As measured, SrRuO3 (Pnma) has a saturation moment per atom of 0.32 μB. Calculations on cubic perovskite SrRuO₃ with GGA-PBEsol yield a net magnetization of 0.27 μB per atom.